Calculated properties

Task: estimate the r²SCAN result for LaGe3 (No. 166).
Answer: nearest neighbours (Ge–Ge) 2.62 Å and nearest neighbours (La–Ge) 3.18 Å